Computed values

detailed balance with unit sticking on r2SCAN+rVV10//rev-vdW-DF2 run on Ru(dmpd)2 adsorbed on Ru(10-11), dmpd: 2,4-dimethylpentadienyl (remark: the same calculation in rev-vdW-DF2 missed its lab check on binding energies) finished: log10 of the desorption rate constant in s⁻¹ (200 °C) = -7.4, log10 of the desorption rate constant in s⁻¹ (300 °C) = -3.0, log10 of the desorption rate constant in s⁻¹ (400 °C) = 0.0
detailed balance with unit sticking on r2SCAN+rVV10//rev-vdW-DF2 run on Si2H6 adsorbed on Si-terminated HfSi(210) (axes b < c < a) (remark: the same calculation in rev-vdW-DF2 missed its lab check on binding energies; an adsorbate has partly split) finished: log10 of the desorption rate constant in s⁻¹ (200 °C) = -4.8, log10 of the desorption rate constant in s⁻¹ (300 °C) = -0.9, log10 of the desorption rate constant in s⁻¹ (400 °C) = 1.8
detailed balance with unit sticking on RPBE//rev-vdW-DF2 run on AlBr2Cl adsorbed on Al-terminated D023-ZrAl3(110) (remark: the same calculation in rev-vdW-DF2 missed its lab check on binding energies) finished: log10 of the desorption rate constant in s⁻¹ (200 °C) = 2.7, log10 of the desorption rate constant in s⁻¹ (300 °C) = 5.2, log10 of the desorption rate constant in s⁻¹ (400 °C) = 6.9
detailed balance with unit sticking on r2SCAN+rVV10//rev-vdW-DF2 run on SiBr3I adsorbed on Si/Ti-terminated C54-TiSi2(131) (axes a < b < c) (remark: the same calculation in rev-vdW-DF2 missed its lab check on binding energies; an adsorbate has partly split; some starts fell apart, so it may be short-lived) finished: log10 of the desorption rate constant in s⁻¹ (200 °C) = -8.1, log10 of the desorption rate constant in s⁻¹ (300 °C) = -3.8, log10 of the desorption rate constant in s⁻¹ (400 °C) = -0.9
detailed balance with unit sticking on optB88-vdW//rev-vdW-DF2 run on AlH2Cp adsorbed on Al/Cu-terminated θ-CuAl2(101) (remark: the same calculation in rev-vdW-DF2 missed its lab check on binding energies) finished: log10 of the desorption rate constant in s⁻¹ (200 °C) = 1.6, log10 of the desorption rate constant in s⁻¹ (300 °C) = 4.3, log10 of the desorption rate constant in s⁻¹ (400 °C) = 6.2
detailed balance with unit sticking on r2SCAN+rVV10//rev-vdW-DF2 run on Co(0001) with adsorbed (CH₃)₂NNH₂ (remark: the same calculation in rev-vdW-DF2 missed its lab check on binding energies) finished: log10 of the desorption rate constant in s⁻¹ (200 °C) = 2.5, log10 of the desorption rate constant in s⁻¹ (300 °C) = 5.1, log10 of the desorption rate constant in s⁻¹ (400 °C) = 6.9
detailed balance with unit sticking on r2SCAN+rVV10//rev-vdW-DF2 run on c-C(CH₂CH₃)CH₂CH₂CH₂CH/Rh(100) (remark: the same calculation in rev-vdW-DF2 missed its lab check on binding energies) finished: log10 of the desorption rate constant in s⁻¹ (200 °C) = -4.0, log10 of the desorption rate constant in s⁻¹ (300 °C) = -0.2, log10 of the desorption rate constant in s⁻¹ (400 °C) = 2.5
detailed balance with unit sticking on optB88-vdW//rev-vdW-DF2 run on adsorbed CH₃ on the Al/Cu-terminated (001) facet of the η2 phase of CuAl (lattice parameters a > c > b) (remark: the same calculation in rev-vdW-DF2 missed its lab check on binding energies) finished: log10 of the desorption rate constant in s⁻¹ (200 °C) = -9.7, log10 of the desorption rate constant in s⁻¹ (300 °C) = -5.3, log10 of the desorption rate constant in s⁻¹ (400 °C) = -2.2
detailed balance with unit sticking on optB88-vdW//rev-vdW-DF2 run on AlH(N(CH₃)₂)2 surface species on (110)-oriented, Al/Ru-terminated RuAl (remark: the same calculation in rev-vdW-DF2 missed its lab check on binding energies) finished: log10 of the desorption rate constant in s⁻¹ (200 °C) = -16.7, log10 of the desorption rate constant in s⁻¹ (300 °C) = -10.4, log10 of the desorption rate constant in s⁻¹ (400 °C) = -6.0
detailed balance with unit sticking on r2SCAN+rVV10//rev-vdW-DF2 run on chd adsorbed on Ir(100), chd: 1,3-cyclohexadiene (remark: the same calculation in rev-vdW-DF2 missed its lab check on binding energies) finished: log10 of the desorption rate constant in s⁻¹ (200 °C) = -17.4, log10 of the desorption rate constant in s⁻¹ (300 °C) = -11.2, log10 of the desorption rate constant in s⁻¹ (400 °C) = -6.8
detailed balance with unit sticking on r2SCAN+rVV10//rev-vdW-DF2 run on Zn(C₂H₅)(acac)(ads) on Pt(111), acac: acetylacetonate (remark: the same calculation in rev-vdW-DF2 missed its lab check on binding energies; a bond is so stretched that an adsorbate may be little more than its pieces; a pose with a barely broken bond is lower; some starts fell apart, so it may be short-lived) finished: log10 of the desorption rate constant in s⁻¹ (200 °C) = -14.1, log10 of the desorption rate constant in s⁻¹ (300 °C) = -8.2, log10 of the desorption rate constant in s⁻¹ (400 °C) = -4.0
detailed balance with unit sticking on optB88-vdW//rev-vdW-DF2 run on H₂/Ni₂Al₃(10-11) (Al-terminated) (remark: the same calculation in rev-vdW-DF2 missed its lab check on binding energies) finished: log10 of the desorption rate constant in s⁻¹ (200 °C) = 11.3, log10 of the desorption rate constant in s⁻¹ (300 °C) = 11.3, log10 of the desorption rate constant in s⁻¹ (400 °C) = 11.2
detailed balance with unit sticking on optB88-vdW//rev-vdW-DF2 run on Hacac adsorbed on Co/Si-terminated CoSi2(110), Hacac: acetylacetone (enol) (remark: the same calculation in rev-vdW-DF2 missed its lab check on binding energies) finished: log10 of the desorption rate constant in s⁻¹ (200 °C) = 3.1, log10 of the desorption rate constant in s⁻¹ (300 °C) = 6.1, log10 of the desorption rate constant in s⁻¹ (400 °C) = 8.2
detailed balance with unit sticking on RPBE//rev-vdW-DF2 run on Al(CH₃CH(CH₂)CH₃)Cl₂(ads) on NiAl(100) with outermost Al layer (remark: the same calculation in rev-vdW-DF2 missed its lab check on binding energies) finished: log10 of the desorption rate constant in s⁻¹ (200 °C) = 1.9, log10 of the desorption rate constant in s⁻¹ (300 °C) = 4.7, log10 of the desorption rate constant in s⁻¹ (400 °C) = 6.6
detailed balance with unit sticking on rev-vdW-DF2 run on CH₃NH₂/Mo₅Si₃(110) (Si-terminated) (remark: this method missed its lab check on binding energies) finished: log10 of the desorption rate constant in s⁻¹ (200 °C) = 6.0, log10 of the desorption rate constant in s⁻¹ (300 °C) = 7.8, log10 of the desorption rate constant in s⁻¹ (400 °C) = 9.1
detailed balance with unit sticking on r2SCAN+rVV10//rev-vdW-DF2 run on Al(C2H5)2Cl adsorbed on Al/Rh-terminated RhAl(110) (remark: the same calculation in rev-vdW-DF2 missed its lab check on binding energies) finished: log10 of the desorption rate constant in s⁻¹ (200 °C) = -2.8, log10 of the desorption rate constant in s⁻¹ (300 °C) = 0.8